First-principles data

Ba3Ta2O3S4 (space group P63)
functional: CHGNet 0.3.0 (machine-learned potential)
incompressibility: 35 GPa

BaPdAgGa (space group R3m)
functional: SevenNet-0 (machine-learned potential)
volume per atom: 25.7 Å³ per atom